Simulation summary

| Formula | Symmetry | Case | Functional | Remark | Result |
|---|---|---|---|---|---|
| Au | Fm$\bar{3}$m, cubic | freestanding 0.44 nm (110) film, number of atomic layers: 3, T: 300 K, transport axis: [001] | r²SCAN | not checked against measurements | ballistic-limit G/W 5.03 G₀/nm; ballistic conductance per unit cross-sectional area 0.890 ×10¹⁵ S/m²; ballistic conductance per unit area relative to bulk 1.03; bulk-normalized conductivity (CRTA, same τ as bulk) 0.815 |
| Nb | Im$\bar{3}$m, cubic | freestanding 0.47 nm (110) film, number of atomic layers: 2, T: 300 K, transport axis: [001] | PBEsol on rescaled r²SCAN geometries | not checked against measurements | ballistic Landauer conductance per unit width at μ − E$_F$ = -0.2 eV 12.5 G₀/nm; ballistic Landauer conductance per unit width at μ − E$_F$ = -0.1 eV 13.0 G₀/nm; ballistic Landauer conductance per unit width at μ − E$_F$ = +0.1 eV 11.7 G₀/nm; ballistic Landauer conductance per unit width at μ − E$_F$ = +0.2 eV 11.1 G₀/nm |